First-principles data

We ran DFT (r2SCAN) on Ba2SrCa7Cd2 in I4mm and found that its cell volume per atom is 42.2 Å^3/atom.

When quaternary Heusler MnCoNiSn in F-43m (-1% (001) biaxial strain) is calculated with hybrid DFT (HSE06), the cell volume per atom is 14.0 Å^3/atom.

We ran PET-MAD-S 1.6+D3(BJ) (machine-learned potential) on AlBN2 in Pmn2_1 (-1% (001) biaxial strain) and found that its cell volume per atom is 7.8 Å^3/atom.

When Y2Mn2FeCoGe4 in C222 is calculated with r²SCAN+rVV10, the cell volume per atom is 16.9 Å^3/atom.